DFT results

* orthorhombic Y$_5$IrPt$_2$As$_2$ (No. 63), no spin: r2SCAN+rVV10 ΔH$_f$ -1.37 eV per atom
* tetragonal NiCu$_2$Zn (No. 123): DFT (r2SCAN) ΔH$_f$ -0.12 eV per atom
* ThPt6B2 (R-3m), (0001) surface: RPBE carbon adsorption energy calculated with the RPBE functional 3.78 eV, RPBE adsorption energy of CH$_3$ 0.79 eV, RPBE-calculated ΔE$_{ads}$(C) − ΔE$_{ads}$(CH$_3$) 2.99 eV
* La3YSb2 (P-4m2): r2SCAN+rVV10 total magnetic moment per atom 0.08 μB per atom